First-principles data

Ta2Nb (I4/mmm), neutral Nb vacancy, 27-atom cell / DFT-r2SCAN / density of states within about 0.4 eV of the Fermi level 1.266 states/eV per atom
monoclinic Sr2LaAl2Ge4 (C2/m) / DFT (LDA) / density of states within about 0.4 eV of the Fermi level 0.406 states/eV per atom